DFT results

LiMnAs (space group P4/nmm) (at 300 K) was studied in r²SCAN, where its a-axis lattice thermal conductivity equals 11 W m⁻¹ K⁻¹, its κ_lat (b axis) equals 11 W m⁻¹ K⁻¹ and its phonon thermal conductivity parallel to c equals 6.3 W m⁻¹ K⁻¹.

Li16Ta2ON8 (space group R-3, rhombohedral) (at a temperature of 600 K) was studied in r²SCAN, where its κ_L equals 2.8 W m⁻¹ K⁻¹, its isotopically pure κ_ph equals 2.8 W m⁻¹ K⁻¹, its lattice thermal conductivity at a crystallite size of 100 nm equals 2.5 W m⁻¹ K⁻¹, its phonon thermal diffusivity D_ph equals 0.70 mm²/s, its isochoric heat capacity Cv equals 3.94 MJ/(m³ K) and its specific-heat-weighted anharmonic phonon linewidth in percent of frequency equals 7.7.

BaMnB2O5 (space group P2_1/c, monoclinic) (at a temperature of 600 K) was studied in r2SCAN+U, where its κ_L equals 1.4 W m⁻¹ K⁻¹, its isotopically pure κ_ph equals 1.5 W m⁻¹ K⁻¹, its lattice thermal conductivity at a crystallite size of 100 nm equals 1.3 W m⁻¹ K⁻¹, its phonon thermal diffusivity D_ph equals 0.53 mm²/s, its isochoric heat capacity Cv equals 2.71 MJ/(m³ K) and its specific-heat-weighted anharmonic phonon linewidth in percent of frequency equals 5.6.

CoPt3O6 (space group Cmmm, orthorhombic) (at a temperature of 300 K) was studied in r2SCAN+U, where its a-axis lattice thermal conductivity equals 27 W m⁻¹ K⁻¹, its κ_lat (b axis) equals 22 W m⁻¹ K⁻¹ and its phonon thermal conductivity parallel to c equals 39 W m⁻¹ K⁻¹.

Ag2FeGeS4 (space group I-4, tetragonal) (at a temperature of 300 K) was studied in r²SCAN, where its a-axis lattice thermal conductivity equals 0.92 W m⁻¹ K⁻¹, its κ_lat (b axis) equals 0.92 W m⁻¹ K⁻¹ and its phonon thermal conductivity parallel to c equals 0.83 W m⁻¹ K⁻¹.

BiCoSeO6 (space group P-31c, trigonal) (at a temperature of 300 K) was studied in r2SCAN+U, where its a-axis lattice thermal conductivity equals 8.7 W m⁻¹ K⁻¹, its κ_lat (b axis) equals 8.7 W m⁻¹ K⁻¹ and its phonon thermal conductivity parallel to c equals 5.8 W m⁻¹ K⁻¹.

Within r²SCAN, PbGe(PO4)2 (space group C2/c, monoclinic) (at a temperature of 300 K) is found to have a κ_L of 1.5 W m⁻¹ K⁻¹, an isotopically pure κ_ph of 1.5 W m⁻¹ K⁻¹, a lattice thermal conductivity at a crystallite size of 100 nm of 1.4 W m⁻¹ K⁻¹, a phonon thermal diffusivity D_ph of 0.68 mm²/s, an isochoric heat capacity Cv of 2.16 MJ/(m³ K) and a specific-heat-weighted anharmonic phonon linewidth in percent of frequency of 3.3.

MgVO(AsO4) (space group P2_12_12_1, orthorhombic) (at a temperature of 300 K) was studied in r²SCAN, where its κ_L equals 1.6 W m⁻¹ K⁻¹, its isotopically pure κ_ph equals 1.6 W m⁻¹ K⁻¹, its lattice thermal conductivity at a crystallite size of 100 nm equals 1.5 W m⁻¹ K⁻¹, its phonon thermal diffusivity D_ph equals 0.68 mm²/s, its isochoric heat capacity Cv equals 2.36 MJ/(m³ K) and its specific-heat-weighted anharmonic phonon linewidth in percent of frequency equals 3.4.